DFT results

According to r2SCAN meta-GGA, Mn2PtPdNi4 in Pmm2 has a net magnetic moment of 1.36 μB/atom.
At the HSE06 hybrid DFT level, LaAgSbF in P4/nmm (-1% uniaxial strain along [001]) shows a calculated band gap of 0.20 eV.